crystal  space group  system  theory  remark  result
LaLuScAu3  I4/mmm  -  hybrid DFT (HSE06)  -  formation energy -0.83 eV per atom
ZrInSi2  P4/mmm  -  hybrid DFT (HSE06)  doubtful  mean Fermi velocity 6.510 10⁵ m/s
NaCaP  P4/nmm  -  DFT (PBEsol)  -  static dielectric constant 19.1
KTlS  P21/m  -  PET-OMat-S+D3(BJ) (machine-learned potential)  without LO-TO splitting  highest zone-center phonon frequency 209 cm⁻¹
ordered Zr0.5Ti0.5Ge0.5Si1.5  C2  -  hybrid DFT (HSE06)  -  density of states within about 0.2 eV of the Fermi level 0.282 states/eV per atom
CaHgSe2  R-3m  -  DFT-LDA  doubtful: it includes the strain energy of another functional's geometry  formation energy -1.00 eV per atom
Be4Zn4S7Se  P3m1  -  DFT (r2SCAN)  -  lowest optical phonon at the zone centre (negative if imaginary) 41.06 cm⁻¹; mean lattice thermal conductivity at 300 K 20.59 W/(m K); lattice thermal conductivity across the c axis at 300 K 23.69 W/(m K); lattice thermal conductivity along the c axis at 300 K 14.41 W/(m K); mean lattice thermal conductivity at 300 K with a single isotope of each element 22.24 W/(m K)
MgCuO2  Cmme  [010] axis strained uniaxially by +3%  hybrid DFT (HSE06)  without LO-TO splitting  highest zone-center phonon frequency 532 cm⁻¹